gas-phase DI process e⁻ + WF2(OH) → 2e⁻ + WF2⁺ + OH by B2GP-PLYP-D3(BJ)//ωB97X-D3(BJ) (remark: not checked against measurements; a ground state's spin is unsure) → thermochemical threshold energy at 0 K 12.89 eV
Cu_i in amorphous Ta40W35Si25, relaxed from the largest voids, mean over sites by r²SCAN (remark: a learned potential made the glass) → Bader charge of Cu (at the easiest hop's saddle) -0.68 e, Bader volume of Cu (at the easiest hop's saddle) 13.6 Å³, magnetic moment of Cu (at the easiest hop's saddle) 0.0 μB, distance from Cu to its nearest atom (at the easiest hop's saddle) 2.26 Å
gaseous RhMeF, name: fluoro(methyl)rhodium by binary-encounter-Bethe (BEB) theory on Hartree-Fock orbitals with an ωB97M-V threshold (remark: not checked against measurements; Hartree-Fock's electronic state may differ from DFT's) → peak total electron-impact ionization cross section 9.19 Å², electron energy at the peak of the ionization cross section 88 eV
InGaZnO4 quenched into the amorphous state at 270 K ps⁻¹, O atom (bonded to 2 In, 1 Ga and 1 Zn; 3.82 Å from the defect) at interstitial H (charge -1; as a hydroxyl; nearest metals Ga at 2.5 Å, Ga at 2.6 Å, Zn at 2.6 Å, In at 2.7 Å and Ga at 2.8 Å) by r²SCAN (remark: such values missed their lab check; a learned potential made the glass; it may ionize in a larger cell; metals trap two of the electrons, and in HSE06 such forms are almost never as stable as charge +1; includes a lasting rearrangement of the glass) → quadrupole coupling C_Q of ¹⁷O -2.41 MHz, field-gradient asymmetry η 0.51
cubic BN, chlorine atom occupying a nitrogen lattice site by DD-RSH-CAM → distance from the Cl atom to its nearest neighbour, B (charge +2) 1.86 Å, displacement of the Cl atom from the lattice site (charge +2) 0.00 Å, distance from the Cl atom to its nearest neighbour, B (charge +1) 1.83 Å, displacement of the Cl atom from the lattice site (charge +1) 0.01 Å, distance from the Cl atom to its nearest neighbour, B (charge 0) 1.83 Å, displacement of the Cl atom from the lattice site (charge 0) 0.03 Å
m-Hf0.25Zr0.75O2 (space group P21/c) with uncompensated oxygen vacancies at 3.12% of oxygen sites, stress-free, one quasi-random Zr24Hf8O62 cell by HSE (remark: not checked against measurements) → mean static permittivity (at fixed strain) 18.8, mean optical permittivity 4.91, lowest principal static permittivity (at fixed strain) 15.7, middle principal static permittivity (at fixed strain) 19.4, highest principal static permittivity (at fixed strain) 21.2
gaseous BH(OtBu), name: (tert-butoxo)hydridoboron by PBE0-D3(BJ)//ωB97X-D3(BJ) (remark: not checked against measurements) → vertical ionization energy 7.55 eV, adiabatic ionization energy 5.90 eV, adiabatic electron affinity -0.09 eV, anion vertical detachment energy 0.23 eV
NH2/NH-terminated amorphous Si3N4 (4.3 NH2/nm², 4.3 NH/nm²), reaction Ru(chd)(CO)3 → RuC9H8O3(NH2)* (in which the surface's Si-N bond parts, with what it took from the surface in brackets; Ru(chd)(CO)3 = tricarbonyl(1,3-cyclohexadiene)ruthenium), 1.16 nm² cell by optB88-vdW//r2SCAN+rVV10 (remark: r2SCAN+rVV10 missed its lab check on barriers; its edge-sharing tetrahedra may be unusually reactive; one patch of a glass that a learned potential made; the slab has a lower form) → activation barrier (from the adsorbed state) 1.70 eV, transition-state energy (relative to the separated reactants) 0.79 eV
gaseous ZrCl3(NCO)⁻, doublet, anion of: trichloro(isocyanato)zirconium by ωB97X-D3(BJ) → zero-point energy 0.436 eV, lowest harmonic wavenumber 36 cm-1, highest harmonic wavenumber 2315 cm-1
bimolecular gas-phase addition step CH3OH + RuO4 → RuO2(OHCH2O)(OH) by ωB97X-D3(BJ) → reaction entropy at 298 K and 1 bar -139.1 J/(mol K), zero-point contribution to the reaction enthalpy 10.8 kJ/mol
cyclo[CH(SiI3)CHCHCHCH] adsorbed on Si-terminated TiSi(210) (axes b < c < a) by rev-vdW-DF2 → zero-point energy change on adsorption -0.01 eV, net Bader charge on the adsorbate -0.82 e, work function change on adsorption (one adsorbate per 0.97 nm²) -0.23 eV, highest harmonic wavenumber of the adsorbate 3137 cm-1
4H-SiC [P63mc], O on C's site next to P on Si's site, in its lowest form at each charge by DD-r2SCAN (remark: the pair may not be bound; not checked against measurements) → relaxation volume (charge +3, Fermi level at the valence band top) -1.4 Å³, relaxation volume (charge +3, Fermi level at the conduction band bottom) 0.0 Å³, slope of the formation energy with tensile biaxial strain in the (001) plane (charge +3, Fermi level at the valence band top) -113 meV/%, slope of the formation energy with tensile strain under uniaxial stress along [100] (charge +3, Fermi level at the valence band top, minimum over orientations) -78 meV/%, slope of the formation energy with tensile strain under uniaxial stress along [100] (charge +3, Fermi level at the valence band top, maximum over orientations) 20 meV/%
gaseous GaH3(NH3), name: amminetrihydridogallium by ωB97X-D3(BJ) → Hirshfeld charge on the Ga atom 0.19 e, Hirshfeld charge on each lone H on the central Ga -0.16 e, Hirshfeld charge on the ammine ligand 0.29 e
Co solute at the Σ5(310)[001] STGB in fcc Ir, one solute atom per 0.94 nm² by r²SCAN (remark: not checked against measurements) → free-surface segregation energy from a substitutional site in bulk Ir (negative if bound) (solute at its most stable site on either fracture surface) -0.71 eV
isolated neutral Al–Cd atom pair, lowest electronic state found, head-on collision, by centre-of-mass energy by scalar-relativistic r2SCAN (remark: not checked against measurements) → distance of closest approach (at 1000 eV) 0.528 Å, distance of closest approach (at 3000 eV) 0.3574 Å
Ge (Fd-3m) doped with 0.463 at.% substitutional B (2.0×10²⁰ cm⁻³), periodic array of neutral dopants, at the undoped r2SCAN lattice, no spin-orbit coupling, conduction band edge taken at L by r²SCAN (remark: not checked against measurements) → shift of the valence band edge on doping (aligned at the host's cores) 0.016 eV, spectral weight kept by the valence band edge 100 %, share of the valence band edge on B 0.4 %, shift of the conduction band edge on doping (aligned at the host's cores) 0.008 eV, spectral weight kept by the conduction band edge 100 %, share of the conduction band edge on B 0.3 %
MoH2Cp2 adsorbed on Mo(110) precovered with 1.7 (Cp) per nm², 1.75 nm² cell by optB88-vdW//rev-vdW-DF2 (remark: the same calculation in rev-vdW-DF2 missed its lab check on clean surfaces) → adsorption energy (negative if bound) -4.00 eV
Ga1 N1, nitrogen interstitial, charge 0, spin 1/2, about Cs symmetry, nucleus: N with 1 N at 1.34 Å and 2 Ga at 1.88 to 1.90 Å, part of the defect and with the most spin by r2SCAN on HSE06 geometries → quadrupole coupling eQVzz/h of ¹⁴N -3.04 MHz, net spin on the atom (in its Voronoi cell) 0.609 electrons
oxygen vacancy in amorphous indium–gallium–zinc oxide (In:Ga:Zn atomic ratio 3:1:2), Fermi level at the conduction band minimum, against ½O2 by r²SCAN (remark: a learned potential made the glass; not checked against measurements) → standard deviation over samples of the formation energy at the most stable site (charge +2) 0.25 eV, standard deviation over samples of the formation energy at the most stable site (charge 0) 0.25 eV
Al2O3 in the amorphous state, reaction Al-O + CH3OH → Al-OCH3 + H-O of one molecule with one Al-O bond, at one 1.91 Å bond picked as typical, with the attacked Al bonded to 5 O, and the leaving O to 4 Al at angles of 91°, 92° and 156° to the bond, in the product by r2SCAN+rVV10 (remark: a learned potential made the glass; other bonds change too; the attacked bond doesn't fully break) → Bader charge of the attacked Al 2.52 e, Bader charge of the leaving O -1.53 e, Bader charge of the molecule's O -1.39 e, Bader charge of the transferred H 0.64 e
gas-phase reaction Al(CH3CH(CH3)O)I2 → AlHI2 + CH3C(CH3)O by PBE0-D3(BJ) → magnitude of the transition state's imaginary frequency 335 cm-1, C-H distance in the transition state (breaking bond) 1.978 Å, Al-O distance in the transition state (breaking bond) 1.852 Å, Al-H distance in the transition state (forming bond) 1.639 Å
gas-phase reaction TeCl(NCO) → TeCl + NCO by ωB97M-V//PBE0-D3(BJ) (remark: not checked against measurements; spin-orbit coupling is treated only roughly) → bond dissociation enthalpy at 298 K 237.1 kJ/mol, Gibbs energy of reaction at 298 K and 1 bar 198 kJ/mol, Gibbs energy of reaction at 500 K and 1 bar 170 kJ/mol, Gibbs energy of reaction at 700 K and 1 bar 142 kJ/mol
Ruddlesden-Popper Sr5Ti4O13, (001) film at +0.5% biaxial strain, space group C2/c, the ideal Ruddlesden-Popper cell's axes a ≤ b by LDA (remark: the same calculation in r2SCAN+rVV10 missed its lab check; functionals disagree on whether it's polar; r2SCAN+rVV10 missed a lab check of how strain shifts anatase's soft mode) → soft-mode frequency along a 44 cm-1, soft-mode frequency along b 44 cm-1, soft-mode frequency along c 174 cm-1, soft-mode share of the ionic permittivity along a 0.43, soft-mode share of the ionic permittivity along b 0.43, soft-mode share of the ionic permittivity along c 0.13
gas-phase dissociative electron attachment e⁻ + HfMeCl → HfMe⁻ + Cl by r2SCAN-D4//ωB97X-D3(BJ) (remark: not checked against measurements) → thermochemical threshold energy at 0 K 5.02 eV
SiO2/4H-SiC(11-20), C atom (bonded to 4 Si at 1.75 to 1.93 Å; 1.7 Å from the defect's centre; 2.3 Å into the 4H-SiC from the interface) at a Si dangling bond (backed by three C) (charge +1; 1.1 Å into the 4H-SiC from the interface) in a stack by r2SCAN ΔSCF on HSE06 geometries (remark: atoms' shifts narrowly missed their lab check; one small model of the interface) → core-level C 1s binding-energy shift (relative to the mean line inside the 4H-SiC without the defect) 0.96 eV
CH3C(CH2)NCH* → CH3C(CH)NCH* + H* on the Si-terminated CoSi2(111) surface by r2SCAN+rVV10//rev-vdW-DF2 (remark: the same calculation in rev-vdW-DF2 missed its lab check) → activation barrier from the adsorbed reactant 0.36 eV
CH2NH* → CH2* + NH* on Si-terminated NbSi2(10-12) by optB88-vdW//rev-vdW-DF2 (remark: not checked against measurements; the surface itself rearranges) → reaction energy (each species adsorbed separately) -1.15 eV
free-standing rutile (P42/mnm) TiO2(101) slab with 4 cation layers, bare by HSE06 on r2SCAN+rVV10 geometries (remark: not checked against measurements) → surface energy (mean of both faces) 1.09 J/m2, magnitude of the difference between its faces' vacuum levels 0.00 eV
SiO2 on Si(001) under 1.5% biaxial tension, O dangling bond (backed by one Si) (charge -1; 5.5 Å into the amorphous SiO2 from the interface; nearest its centre are O at 0.0 Å, Si at 1.5 Å and O at 2.7 Å) in a stack by PBEsol on HSE06 geometries (remark: atoms' shifts narrowly missed their lab check; one small model of the interface) → initial-state Si 2p binding-energy shift caused by the defect (one atom 3.6 Å from the defect's centre) -0.92 eV, initial-state O 1s binding-energy shift caused by the defect (one atom 3.8 Å from the defect's centre) -0.80 eV, initial-state Si 2p binding-energy shift caused by the defect (one atom 3.9 Å from the defect's centre) -0.83 eV, initial-state O 1s binding-energy shift caused by the defect (one atom 3.9 Å from the defect's centre) -0.81 eV, initial-state O 1s binding-energy shift caused by the defect (one atom 4.1 Å from the defect's centre) -0.74 eV
monoclinic (P21/c) ZrO2 with Lu on 12.5% of the cation sites and compensating vacancies on 3.12% of the O sites, stress-free, one quasi-random Zr28Lu4O62 cell by HSE → mean static permittivity (at fixed strain) 18.5, lowest principal static permittivity (at fixed strain) 16.0, middle principal static permittivity (at fixed strain) 19.5, highest principal static permittivity (at fixed strain) 20.0
surface reaction CH3C(CH2)CH2(ads) → tmm(ads) + H(ads) on Ru(0001), tmm: trimethylenemethane by r2SCAN+rVV10//rev-vdW-DF2 (remark: not checked against measurements) → reaction energy (each species adsorbed separately) -0.50 eV
WOCl4(OH2)⁻(g) → WOCl3(OH2)⁻(g) + Cl(g) by ωB97M-V//ωB97X-D3(BJ) (remark: not checked against measurements; far from the other functionals; a ground state's spin is unsure) → dissociation energy at 0 K 4.13 eV